Computed values

The Ti-Ti pair (Ti on Co's site) in Co in Fm-3m (108-site supercell, 4.29 Å apart, on lattice sites 4.30 Å apart, sharing 2 host neighbours, parallel moments) was studied in DFT-r2SCAN, where its Ti magnetic moment equals 0.72 μ_B.
Within PW6B95-D3(BJ)//ωB97X-D3(BJ), the product complex of the gas-phase protolysis Rh(EtCp)(CO)2 + PH3 → Rh(PH2)(CO)2 + EtCpH (singlet; EtCpH: 1-ethylcyclopentadiene) (remark: not checked against measurements) is found to have a ΔH(298 K) relative to separated reactants of 44.2 kJ mol⁻¹.
Zn on Al's site next to Zr on Al's site in wurtzite AlN in P63mc (charge -1, spin 1/2, about Cs symmetry, nucleus: Zr with 5 N at 1.99 to 2.70 Å, part of the defect and with the most spin) was studied in DD-PBE0 on HSE06 geometries (remark: hardly checked against measurements for such a metal; much of the isotropic part may be the PAW potential's error; the isotropic part is numerically unsure by about 3 MHz; the orbital term is left out, and may be large; the isotropic part lacks core polarization), where its a_iso(⁹¹Zr) equals 111 MHz.
Within RPBE//r²SCAN+rVV10, the reaction Y* + CH3OH(g) → Y(OCH3)* + H* (on O) at a top Y atom (originally bonded to 5 O) on bare bixbyite-type Y2O3(111) (1.94 nm² cell) (remark: not checked against measurements; a state may be metastable) is found to have a reaction energy of the ligand's uptake of -1.56 eV.
An In atom (bonded to 6 O; 3.88 Å from the defect) at interstitial H (charge -1; as a hydroxyl; nearest metals Ga at 2.3 Å, In at 2.4 Å, In at 2.5 Å, In at 2.7 Å and In at 2.8 Å) in amorphous In-Ga oxide (In:Ga = 2:1) was studied in HSE06 on r²SCAN geometries (remark: such values missed their lab check, which had only other elements; a learned potential made the glass; it may ionize in a larger cell; metals trap two of the electrons, and in HSE06 such forms are almost never as stable as charge +1; the sign means little, as η is near 1), where its ¹¹⁵In quadrupole coupling C_Q (eQV_zz/h) equals 169 MHz.
Within ωB97M-V//ωB97X-D3(BJ), gaseous YCp2H (name: bis(cyclopentadienyl)hydridoyttrium) is found to have an energy of the rearranged cation relative to the cation at the neutral geometry of -1.55 eV.
The carbon–arsenic complex (C_O–As_Si) in low quartz (silica) (net spin 0 μB at charge +1 and 1 μB at charge 0) was studied in DFT-r2SCAN (remark: it has rearranged away from the named sites; the same atoms are lower as another defect), where its configuration-coordinate difference ΔQ between the q = +1 and q = 0 equilibrium geometries equals 2.51 amu^½ Å and its maximum ionic displacement between the +1 and 0 charge states equals 0.29 Å.
A C atom (in C4H10AlO; bonded to 3 H and C; 1.4 Å above the adsorbate-free surface's top heavy atom) of the adsorbed product of the step O-H* + AlMe2(OiPr) → O-AlMe(OiPr)* + CH4 on chlorinated α-Al2O3(0001), with 5.1 terminal Cl and 5.1 bridging OH per nm² (coverage 0.73 per nm²) was studied in PBEsol ΔSCF on r²SCAN+rVV10 geometries (remark: its lab check passed, but had no case like this; the product may have lower forms), where its C 1s core-level binding energy (CLBE, from the surface's pre-adsorption vacuum level, aligned to one measured peak) equals 290.74 eV.
The ligand transfer F* + SiH4 → H* + SiH3F, which hands H to a top Zn atom (originally bonded to 4 F and 1 O) on F-terminated wurtzite ZnO(10-10) with 11.9 F/nm² (1.34 nm² cell) was studied in RPBE//r²SCAN+rVV10 (remark: r2SCAN+rVV10 missed its lab check on barriers; the surface is metastable, as it has a lower form), where its forward activation barrier starting from the adsorbed reactant equals 0.80 eV, its transition-state energy relative to the separated reactants equals 1.12 eV, its Ea,rev (from the adsorbed products) equals 0.59 eV and its effective activation energy Ea,eff (largest uphill climb from any state to a later one, desorption included) equals 1.12 eV.
a single Co adatom on Ru(0001) with Zr in a quarter of its top layer was studied in r²SCAN+rVV10 (remark: the added element's arrangement is assumed), where its adatom–Ru bond length (shortest) at the most stable site equals 2.41 Å, its vertical adatom height in the most favourable adsorption site, referenced to the clean surface's outermost atom equals 1.35 Å, its net Bader charge at the lowest-energy adsorption site equals -0.01 e and its magnitude of the Hirshfeld atomic spin population N↑ − N↓ of the adatom at the minimum-energy site equals 2.26 μ_B.
Within rev-vdW-DF2, the loss of fluorine from Al(CH3CH(CH2)CH3)2F* to form Al(CH3CH(CH2)CH3)2* and F* on aluminum-terminated Ni2Al3(10-11) (remark: this method puts whole depositions too far uphill) is found to have a reaction energy with each species adsorbed separately of 0.16 eV.
SiMe3(NMe2) adsorbed on bare tetragonal W2N(001), of the β-Mo2N type (coverage 0.68 per nm², intact) was studied in rev-vdW-DF2 (remark: the same calculation in r2SCAN+rVV10 missed its lab check; the surface is metastable, as it has a lower form; at best metastable, as a reacted form is lower in r2SCAN+rVV10), where its binding energy to the surface (negative if bound) equals -1.46 eV.
Within HSE06 ΔSCF on r²SCAN+rVV10 geometries, an N atom (in C8H25N4Sn; bonded to 2 C and Sn) of reacted Sn(NMe2)4 (turned into C8H25N4Sn (with H from the slab, on Hf and O)) on hydroxylated m-HfO2(001) slab with 7.6 bridge-bonded OH per nm² of surface (coverage 0.95 per nm²) (remark: its lab check passed, but had no case like this; other products may be lower) is found to have a N 1s core-level binding energy (CLBE, from the surface's pre-adsorption vacuum level, aligned to one measured peak) of 403.11 eV.
Within DFT-r2SCAN, an O atom (bonded to 2 In and 1 Ga; to 3 In and 1 Ga without the defect; 2.86 Å from the defect) at interstitial H (charge -1; as a hydroxyl; nearest metals Ga at 2.5 Å, In at 2.5 Å, In at 2.7 Å, In at 2.7 Å and In at 2.8 Å) in amorphous In-Ga oxide (In:Ga = 1:1) (remark: not checked against measurements; a learned potential made the glass; it may ionize in a larger cell; metals trap two of the electrons, and in HSE06 such forms are almost never as stable as charge +1; includes a lasting rearrangement of the glass; without the cell's charged background, about 0.2 eV higher per unit of positive charge; with the core hole its sign may differ) is found to have an initial-state contribution to the O 1s binding energy shift from the average over O atoms in the defect-free film of 0.11 eV and an initial-state O 1s core-level binding energy shift relative to the same atom in the defect-free structure of 0.02 eV.
The reaction Hf(NMe2)2* + 2 F* → Hf vacancy + HfF2(NMe2)2(g) at a top Hf atom (originally bonded to 6 F) on HfF4(-111) (1.78 nm² cell) was studied in ωB97M-V//r²SCAN+rVV10 (remark: not checked against measurements; a state may be metastable), where its E_des(etch product) equals 3.55 eV.
Within B2GP-PLYP-D3(BJ)//ωB97X-D3(BJ), the gas-phase ion-pair formation e⁻ + InMe2(iPr-amd) → InMe2⁺ + iPr-amd⁻ + e⁻ (iPr-amd: N,N'-diisopropylacetamidinato) (remark: not checked against measurements) is found to have a thermochemical reaction threshold ΔE(0 K) of 7.73 eV.